Computed values

KTeF<sub>5</sub> (No. 62) / r2SCAN meta-GGA / total magnetic moment per atom 0.00 μB/atom
La<sub>2</sub>C<sub>2</sub>Cl (No. 74) / r2SCAN meta-GGA / total magnetic moment per atom 0.00 μB/atom
Ba<sub>4</sub>O<sub>3</sub>Cl<sub>2</sub> (No. 164) / r2SCAN meta-GGA / total magnetic moment per atom 0.00 μB/atom
NiPtSi (No. 189) / r2SCAN meta-GGA / total magnetic moment per atom 0.00 μB/atom
LuPt (No. 221) / r²SCAN+rVV10 / total magnetic moment per atom 0.00 μB/atom
Rb<sub>3</sub>VO<sub>4</sub> (No. 59) / r2SCAN meta-GGA / total magnetic moment per atom 0.00 μB/atom
LaSmThAl<sub>6</sub> (No. 160) / r2SCAN meta-GGA (remark: 4f moments left out) / total magnetic moment per atom 0.00 μB/atom
LaSm3Bi8O18 (P2) / r2SCAN meta-GGA (remark: 4f moments left out) / total magnetic moment per atom 0.00 μB/atom
Zr<sub>3</sub>Tl<sub>2</sub>C<sub>2</sub> (No. 166) / r2SCAN meta-GGA / total magnetic moment per atom 0.00 μB/atom
CoAsS (No. 31) / r²SCAN+rVV10 / total magnetic moment per atom 0.00 μB/atom
rock-salt ThC / r²SCAN+rVV10 / total magnetic moment per atom 0.00 μB/atom
cadmium sulphate (Cmcm) / r2SCAN meta-GGA / total magnetic moment per atom 0.00 μB/atom
RaPd2Ga2 (C2/c) / r2SCAN meta-GGA / total magnetic moment per atom 0.00 μB/atom
ThRu<sub>2</sub>SiC (No. 63) / r2SCAN meta-GGA / total magnetic moment per atom 0.00 μB/atom
Na<sub>3</sub>DyCl<sub>6</sub> (No. 5) / r²SCAN+rVV10 (remark: 4f moments left out) / total magnetic moment per atom 0.00 μB/atom
Nd<sub>2</sub>Ni<sub>2</sub>In (No. 65) / r2SCAN meta-GGA (remark: 4f moments left out) / total magnetic moment per atom 0.00 μB/atom
Th<sub>2</sub>Rh<sub>2</sub>In (No. 127) / r2SCAN meta-GGA / total magnetic moment per atom 0.00 μB/atom
YTh<sub>3</sub>Ni<sub>8</sub> (No. 69) / r2SCAN meta-GGA / total magnetic moment per atom 0.00 μB/atom
MgH<sub>2</sub>F<sub>4</sub> (No. 58) / r²SCAN+rVV10 / total magnetic moment per atom 0.00 μB/atom
Hf2N2S (P-3m1) / r²SCAN+rVV10 / total magnetic moment per atom 0.00 μB/atom
CsNa<sub>5</sub>O<sub>3</sub> (No. 36) / r2SCAN meta-GGA / total magnetic moment per atom 0.00 μB/atom
CaHfN<sub>2</sub> (No. 166) / r2SCAN meta-GGA / total magnetic moment per atom 0.00 μB/atom
MAX-phase Mo<sub>2</sub>GaC / DFT (PBE) / total magnetic moment per atom 0.00 μB/atom
B2 RhAl (No. 221) / DFT (PBEsol) / total magnetic moment per atom 0.00 μB/atom